According to r²SCAN, MgInGa$_{2}$ in Cmcm has a Drude plasma energy ħΩ_p of 7.42 eV, a square root of the mean-square Fermi velocity of 11.0 ×10⁵ m/s, a λ × ρ$_{0}$ of 10.6 ×10⁻¹⁶ Ω m², a plasma frequency along the direction where it is lowest of 5.14 eV, a maximum plasma energy ħω_p of 8.73 eV and a resistivity–mean free path product along the best axis of 7.48 ×10⁻¹⁶ Ω m².